Computed values

Task: estimate the LDA result for GdHgGa [P6$_3$/mmc].
Answer: near-Fermi-level density of states (DOS, window half-width ≈ 0.2 eV) 0.751 states/eV per atom, spin polarization near the Fermi level -25.85 % and max. atomic spin moment m$_s$ 6.975 Bohr magnetons

Task: estimate the r²SCAN result for Ti$_5$Mo$_4$Ir [P4/mmm].
Answer: near-Fermi-level density of states (DOS, window half-width ≈ 0.2 eV) 1.268 states/eV per atom

Experimentally, NpP (Fm-3m) has an ordered moment of 1.8 μB (NaCl type, for Np, smaller of two moments in 3+3- structure).
Task: estimate the r2SCAN-L result for rock-salt neptunium phosphide.
Answer: near-Fermi-level density of states (DOS, window half-width ≈ 0.2 eV) 1.397 states/eV per atom, mean carrier speed at the Fermi energy 1.341 10⁵ m/s, spin polarization near the Fermi level 80.09 % and max. atomic spin moment m$_s$ 3.630 Bohr magnetons

Task: estimate the GGA-PBEsol result for Ta$_2$HfSiC$_4$ [P3m1] (lattice fixed to that of Ta$_2$TiSiC$_4$).
Answer: near-Fermi-level density of states (DOS, window half-width ≈ 0.2 eV) 0.420 states/eV per atom, VRH shear modulus G 43.71 GPa, Hill Young's modulus E$_H$ 123.3 GPa, elastic stiffness coefficient c$_{11}$ 335.4 GPa, elastic stiffness coefficient c$_{12}$ 180.3 GPa and elastic stiffness coefficient c$_{13}$ 218.1 GPa

Task: estimate the TM result for Ni$_3$P$_2$ [P-4m2] (uniaxial strain ∥ [100]: +2%).
Answer: near-Fermi-level density of states (DOS, window half-width ≈ 0.2 eV) 0.761 states/eV per atom

Task: estimate the HSE result for U$_2$TlSe$_6$ [Immm] (+3.6% equibiaxial strain in (001)).
Answer: near-Fermi-level density of states (DOS, window half-width ≈ 0.2 eV) 0.097 states/eV per atom, spin polarization near the Fermi level 7.54 % and max. atomic spin moment m$_s$ 1.934 Bohr magnetons

Q: What does r²SCAN give for La3Cu2Sn4 [C2/m] (+1% biaxial strain in the (100) plane)?
A: The near-Fermi-level density of states (DOS, window half-width ≈ 0.2 eV) is 0.423 states/eV per atom, the strain energy is 2.537 meV atom⁻¹ and the mean in-plane stress (negative in compression) is 1.483 GPa.

Q: What does LDA give for Ta$_2$SiGe [Pmmm]?
A: The near-Fermi-level density of states (DOS, window half-width ≈ 0.2 eV) is 0.432 states/eV per atom and the mean carrier speed at the Fermi energy is 7.931 10⁵ m/s.

Task: estimate the GGA-PBEsol result for MoAu$_5$ [P-62m] (+1% equibiaxial strain in (0001)).
Answer: near-Fermi-level density of states (DOS, window half-width ≈ 0.2 eV) 0.567 states/eV per atom, spin polarization near the Fermi level 16.91 %, max. atomic spin moment m$_s$ 0.648 Bohr magnetons, strain energy 3.560 meV atom⁻¹ and mean in-plane stress (negative in compression) 3.060 GPa

Q: What does HSE give for Ni$_4$CuSn$_2$Sb [I4/mmm] (remark: doubtful: the k-mesh, or the interpolation on it, may be too coarse)?
A: The near-Fermi-level density of states (DOS, window half-width ≈ 0.2 eV) is 0.404 states/eV per atom.

Task: estimate the r2SCAN-L result for Ta$_5$Co$_4$Mo [P4/mmm].
Answer: near-Fermi-level density of states (DOS, window half-width ≈ 0.2 eV) 1.125 states/eV per atom

Q: What does GGA-PBEsol give for CoNiPd$_2$ [P-6m2]?
A: The near-Fermi-level density of states (DOS, window half-width ≈ 0.2 eV) is 1.391 states/eV per atom, the spin polarization near the Fermi level is -77.56 % and the max. atomic spin moment m$_s$ is 1.962 Bohr magnetons.

Q: What does HSE give for Nb$_2$Mo$_2$CN$_2$ [Imm2]?
A: The near-Fermi-level density of states (DOS, window half-width ≈ 0.2 eV) is 0.297 states/eV per atom.

Task: estimate the HSE result for Ag5Pt2 [I4/mmm].
Answer: near-Fermi-level density of states (DOS, window half-width ≈ 0.2 eV) 0.377 states/eV per atom

Q: What does LDA give for V$_3$Pd$_2$Pt [P4/mmm] (uniaxial strain ∥ [110]: +2.4%)?
A: The near-Fermi-level density of states (DOS, window half-width ≈ 0.2 eV) is 0.910 states/eV per atom.

Task: estimate the GGA-PBEsol result for Rb2Al2PbSn [P4mm] (remark: doubtful).
Answer: near-Fermi-level density of states (DOS, window half-width ≈ 0.2 eV) 0.179 states/eV per atom

Task: estimate the r²SCAN result for Ba2Li6In [P-3m1] (-3% uniaxial strain along [0001]) (remark: doubtful: the k-mesh, or the interpolation on it, may be too coarse).
Answer: near-Fermi-level density of states (DOS, window half-width ≈ 0.2 eV) 0.615 states/eV per atom

Task: estimate the GGA-PBEsol result for VCrMnGe [F-43m] (-1.2% uniaxial strain along [110]) (remark: doubtful).
Answer: near-Fermi-level density of states (DOS, window half-width ≈ 0.2 eV) 0.810 states/eV per atom, mean carrier speed at the Fermi energy 2.002 10⁵ m/s, spin polarization near the Fermi level -68.73 %, max. atomic spin moment m$_s$ 1.327 Bohr magnetons, MAE per atom (> 0 for easy axis) -0.002 meV atom⁻¹ and uniaxial magnetocrystalline anisotropy constant K$_u$ (positive for easy axis) -0.032 MJ/m³

Task: estimate the OFR2 result for TiIrCu4 [F-43m] (+2.4% biaxial strain in the (001) plane, other dimensions held).
Answer: near-Fermi-level density of states (DOS, window half-width ≈ 0.2 eV) 0.826 states/eV per atom

Q: What does GGA-PBEsol give for Fe$_6$AlGaB [P-6] (spin-unpolarized)?
A: The near-Fermi-level density of states (DOS, window half-width ≈ 0.2 eV) is 1.783 states/eV per atom and the energy difference E − E(FM start) is 250.7 meV per Fe atom.

Task: estimate the LDA result for Ba$_2$Au$_4$Zn$_3$Ga [P-4m2] (+1.5% equibiaxial strain in (001)).
Answer: near-Fermi-level density of states (DOS, window half-width ≈ 0.2 eV) 0.399 states/eV per atom

Task: estimate the r²SCAN result for NbNi [Pmma].
Answer: near-Fermi-level density of states (DOS, window half-width ≈ 0.2 eV) 1.071 states/eV per atom and mean carrier speed at the Fermi energy 3.036 10⁵ m/s

Q: What does GGA-PBEsol give for CoCu$_2$ [I4/mmm]?
A: The near-Fermi-level density of states (DOS, window half-width ≈ 0.2 eV) is 0.851 states/eV per atom, the mean carrier speed at the Fermi energy is 3.423 10⁵ m/s, the spin polarization near the Fermi level is -59.87 % and the max. atomic spin moment m$_s$ is 1.571 Bohr magnetons.

Q: What does r²SCAN give for Ti2Cr2N3 [I4/mmm] (+4.5% shear strain between [110] and [001])?
A: The near-Fermi-level density of states (DOS, window half-width ≈ 0.2 eV) is 0.590 states/eV per atom, the strain energy is 8.277 meV atom⁻¹ and the shear stress component is 6.063 GPa.

Task: estimate the r2SCAN+rVV10 result for a freestanding sheet of TaMoS$_2$Se$_2$.
Answer: near-Fermi-level density of states (DOS, window half-width ≈ 0.2 eV) 0.450 states/eV per atom

Task: estimate the r²SCAN result for HfZrCuNiSn$_4$ [Pmm2] (lattice fixed to that of HfZrCuAgSn$_4$).
Answer: near-Fermi-level density of states (DOS, window half-width ≈ 0.2 eV) 0.596 states/eV per atom

Task: estimate the r2SCAN+D3(BJ) result for TaSn$_2$S$_4$Se$_2$ [P3m1].
Answer: near-Fermi-level density of states (DOS, window half-width ≈ 0.2 eV) 0.288 states/eV per atom

Q: What does rev-vdW-DF2 give for Sc$_4$PdAg$_3$ [P4/mmm]?
A: The near-Fermi-level density of states (DOS, window half-width ≈ 0.2 eV) is 0.847 states/eV per atom.

Q: What does LDA give for TaTi$_2$SiC$_4$ [P3m1] (-3% equibiaxial strain in (10-10))?
A: The near-Fermi-level density of states (DOS, window half-width ≈ 0.2 eV) is 0.279 states/eV per atom.

Q: What does SG4 give for Al$_2$SnN [P6$_3$/mmc] (lattice fixed to that of Sc$_2$SnN)?
A: The near-Fermi-level density of states (DOS, window half-width ≈ 0.2 eV) is 0.489 states/eV per atom.

Q: What does HSE give for YSc$_2$InN [P4/mmm] (+3% equibiaxial strain in (100))?
A: The near-Fermi-level density of states (DOS, window half-width ≈ 0.2 eV) is 0.426 states/eV per atom.

Task: estimate the r²SCAN result for LiIrNiGa [F-43m].
Answer: near-Fermi-level density of states (DOS, window half-width ≈ 0.2 eV) 0.323 states/eV per atom and mean carrier speed at the Fermi energy 6.926 10⁵ m/s